compound	space group	system	functional	remark	result
wurtzite GaN with Gd on 33.3% of the cation sites	-	(0001) film at -1% biaxial strain, one quasi-random Ga32Gd16N48 cell, uniform polarization reversal through the layered hexagonal structure	r²SCAN+rVV10	-	Ps along c (ΔP/2) 112.7 μC/cm²; mean anion–cation relative displacement 1.267 Å; path-averaged effective charge of an anion -2.95 e
β-Si3N4(0001) with 6.0 NH2 and 6.0 NH per nm²	-	etch step (*N)2SiF2 + HCl(g) → (*N)SiClF2 + *NH (HCl breaking the Si-N back bond; once the site has reacted with 1 HF; the site also has a dative bond to *NH2), 1.50 nm² cell	ωB97M-V//r²SCAN+rVV10	not checked against measurements; a proton is already shared or passed in the adsorbed state	E_ads of the reactant prior to reaction (more negative = stronger binding) -0.91 eV
first intermediate in the aqueous cleavage of the Si-Si bond of SiF3-Si(GeH3)3 (a cluster model of SiGe) by water	-	3 further explicit waters, in pure water, associative path; at this point: adduct	B3LYP-D4/C-PCM	-	Si(central)–Si(leaving) bond length 2.345 Å; new Si–O bond length 1.694 Å; angle between the newly formed bond and the leaving-group bond 123 °
the aqueous reaction H6F2O4Si4 (SMILES F[Si]1(F)O[SiH2]O[SiH2]O[SiH2]O1) + H3PO4 → SiF2(OP(O)(OH)2)(OSiH2OSiH2OSiH2OH)	-	undissociated molecules at 1 mol/L in pure water, no explicit solvent	LC-ωPBE-D3(BJ)/SMD//B3LYP-D4	checked against only a few measurements	Gibbs free energy of reaction at 25 °C 32.2 kJ mol⁻¹
V_O with added N near the a-SiO₂/a-InGaZnO₄ interface	-	2.2 Å into the amorphous InGaZnO4 from interface 2	HISS	one site in one model; a metastable level in HSE06; the passivant doesn't stay bonded at the defect; the defect moves or rebonds away from this site; includes a wider rearrangement of the stack; an unsure charge correction; the same calculation in HSE06 missed its lab check	Fermi level above the amorphous InGaZnO₄ VBM at which charge states +4 and +3 have equal formation energy 2.37 eV
intermediate 1 for Si-N scission in Si(OH)₃-NHSiH₃ (Si3N4 cluster model) by aqueous OH⁻	-	1 further explicit water, etchant at 1 mol/L, associative path; at this point: adduct	B3LYP-D4/C-PCM	-	length of the Si–N bond to the leaving group 1.752 Å
gas-phase reaction TaCl₃I₂ + HI → TaCl₂I₃ + HCl	-	-	transition-state theory with Eckart tunneling on ωB97M-V//ωB97X-D3(BJ)	this method missed its lab check on rates	log10 of the fraction of collisions leading to reaction at 100 °C (high-pressure limit) -9.7; log10 of the fraction of collisions leading to reaction at 200 °C (high-pressure limit) -8.6; log10 of the fraction of collisions leading to reaction at 300 °C (high-pressure limit) -7.8; log10 of the fraction of collisions leading to reaction at 400 °C (high-pressure limit) -7.3
alpha-quartz SiO2	P3221	Hf on Si's site next to Mg on Si's site, charge -1, spin 1/2, about C1 symmetry, nucleus: Mg with 4 O at 1.83 to 2.03 Å, part of the defect, 2.03 Å from the atom with the most spin	DD-PBE0 on HSE06 geometries	HSE06, which gave the structure, may spread the hole too far; the isotropic part lacks core polarization	A_iso(²⁵Mg) 3.38 MHz; b(²⁵Mg) = (A∥ − a)/2 -0.32 MHz